First-principles data

According to r2SCAN+rVV10, MnAuO$_3$ (P$\bar{1}$) (remark: not the ground state) has a largest spin moment on one atom of 3.374 μB.
According to SG4, a (110)-oriented HfZr$_4$C$_5$ surface (I4/mmm) (9.3 Å film) has a density of states within about 0.2 eV of the Fermi level of 0.172 states/eV per atom.
At the PBEsol level, MgRh$_2$ (P6$_3$/mmc) shows a bulk modulus of 172 GPa.
According to HLE17, chlorine substituting for oxygen (site 3 of 4) in SrZrGe$_2$O$_7$ (C2) (1 in 21) has a net spin moment of the cell of 1.002 μB and a largest spin moment on one atom of 0.322 μB.
At the PET-OMat-S (machine-learned potential) level, MnFePd4Al8 (P2/m) shows a bulk modulus of 131 GPa.
At the HSE06 level, palladium substituting for platinum (9-fold site) in BaPt$_3$As (C2/c) (1 in 18) shows a density of states within about 0.4 eV of the Fermi level of 0.318 states/eV per atom.
According to PBEsol+SOC, chromium sulfide chloride (P3m1) has a net magnetic moment of 1.00 μB per atom.
According to PET-OMAD-S (machine-learned potential), a (100)-oriented AuSn$_5$Sb$_4$ surface (I4/mmm) (8.5 Å film) has a surface energy of 0.42 J/m².
According to B1WC, Ag$_2$TeS$_2$Se (Cc) has a calculated widest gap near the Fermi level of 2.186 eV and a calculated gap between filled and empty levels of 2.186 eV.
According to MACE-MPA-0 (machine-learned potential), a (11$\bar{2}$0)-oriented TiIrGe surface (P$\bar{6}$m2) (10.6 Å film) has a surface energy of 1.91 J/m².
At the sX-LDA level, a (001) film of RbAgS3 (about 10 Å thick (on the ordered crystal's own axes), with O for the outermost S) shows a calculated smallest direct gap of 2.012 eV.
At the PBEsol level, the neutral carbon self-interstitial in HfTa$_2$C$_2$ (Immm) (35-atom cell, from the pure elements) shows a formation energy of -1.49 eV.
According to r2SCAN, a (11$\bar{2}$0)-oriented Co$_3$NiCu$_3$ surface (R3m) (3.7 Å film) has a net magnetic moment of 0.94 μB per atom.
At the r2SCAN level, indium substituting for thallium in Li$_5$Tl$_2$ (R$\bar{3}$m) (1 in 8) shows a density of states within about 0.4 eV of the Fermi level of 0.334 states/eV per atom.
At the HSE06 level, Sc$_3$PtGa$_5$ (P$\bar{6}$2m) (remark: doubtful: it includes the strain energy of another functional's geometry) shows a formation energy of -0.91 eV per atom.
According to LDA, a (001)-oriented Ta$_5$NbW$_6$ surface (Immm) (13.6 Å film) has a work function of 4.60 eV.